CaLaS$_2$F (No. 129) by HSE06 hybrid DFT -> density 3.803 g/cm³, mean distance to the nearest neighbour 2.571 Å, lattice constant a 4.025 Å, lattice constant c 14.13 Å, mean distance from the Ca site to its 4 nearest neighbours 2.370 Å
2H-WTe$_2$, -1.6% axial strain in the [0001] direction by vdW-DF-cx -> volume 24.7 Å³ per atom